DFT results

the reaction CHCHO* → C2H2* + O* on Ru(10-11) by r2SCAN+rVV10//rev-vdW-DF2 (remark: not checked against measurements) => ΔrE for separately adsorbed species -1.09 eV
dissociation of adsorbed Mo(cyclo[C(CH2CH2)CHCHCHCH]) into Mo* and cyclo[C(CH2CH2)CHCHCHCH]* on Mo(110) by RPBE//rev-vdW-DF2 (remark: this method puts whole depositions too far uphill) => ΔrE for separately adsorbed species -0.34 eV